Simulation summary

| crystal | symmetry | case | method | remark | result |
|---|---|---|---|---|---|
| rhombohedral CrB2 | R-3m, No. 166 | - | HSE12s | - | DOS within ~0.2 eV of E_F 0.199 states/eV per atom |
| tetragonal FeRh2In3 | P4/mmm, No. 123 | - | vdW-DF-cx | not the ground state | DOS within ~0.2 eV of E_F 0.707 states/eV per atom; electron spin polarization in an energy window around E_F -43.84 %; highest spin magnetic moment among all atomic sites 2.404 μ_B |
| tetragonal GeSnO2I2 | P4mm, No. 99 | on the lattice of GeSnO2Br2 | r2SCAN | - | DOS within ~0.2 eV of E_F 0.476 states/eV per atom |
| cubic ZrRh2Ga | Fm-3m, No. 225 | - | PBEsol | - | DOS within ~0.2 eV of E_F 0.838 states/eV per atom; average electron speed at the Fermi level 3.014 10⁵ m/s |
| Ba3Ag3AuIn2 | Cm | -0.5% biaxial strain in the (100) plane | LDA | - | DOS within ~0.2 eV of E_F 0.657 states/eV per atom |
| orthorhombic Ge5SiC4 | Imm2, No. 44 | at 9 GPa | vdW-DF3-opt2 | - | DOS within ~0.2 eV of E_F 0.185 states/eV per atom |
| trigonal Nb2RhCu3Al2 | P3m1, No. 156 | on the lattice of Hf2RhCu3Al2 | optPBE-vdW | - | DOS within ~0.2 eV of E_F 0.494 states/eV per atom |
| SrPdAuAsSb | P4/nmm | - | LDA | - | DOS within ~0.2 eV of E_F 0.349 states/eV per atom |